{"formula": "kawazulite (Bi2Te2Se)", "case": "+3% uniaxial strain along [1-100], other dimensions held", "xc": "GFN1-xTB (tight binding)", "lowest optical phonon at the zone centre (negative if imaginary) [cm⁻¹]": 39.84}
{"formula": "HfCu2", "sg": "P6/mmm", "xc": "SG4", "calculated band gap [eV]": 0.00}
{"formula": "ordered TiMoS2.5Se1.5", "sg": "No. 156", "xc": "r²SCAN+D3(BJ)", "remark": "without LO-TO splitting", "top optical phonon [cm⁻¹]": 446}
{"formula": "HfRh2Zn", "sg": "No. 71", "xc": "PBEsol+DMFT", "calculated band gap [eV]": 0.00}